Simulation summary

[RPBE at r2SCAN's lattice] α-quartz silicon dioxide, P substitutional on Si, charge state +1, C2 symmetry: mean separation of the defect's phosphorus atom from 4 neighbouring oxygen atoms = 1.550 Å